Computed values

At the DFT-r2SCAN level, a regular Si-Si bond with added 2 F near the interface of nitrided SiO2 on Si(001) (1.2 Å into the Si from interface 1) (remark: one site in one model; shallow levels aren't counted) shows a thermodynamically stable charge state across the entire band gap of Si of 0.00 e.